{"formula": "barium silver vanadium telluride BaAgVTe3", "sg": "P2_1/m, #11", "xc": "r2SCAN+rVV10", "Ag 4d projected DOS at the Fermi level (states/eV per Ag atom)": 0.060, "Ba 5d projected DOS at the Fermi level (states/eV per Ba atom)": 0.066, "V 3d projected DOS at the Fermi level (states/eV per V atom)": 1.22, "Te 5s projected DOS at the Fermi level (states/eV per Te atom)": 0.004, "Te 5p projected DOS at the Fermi level (states/eV per Te atom)": 0.20}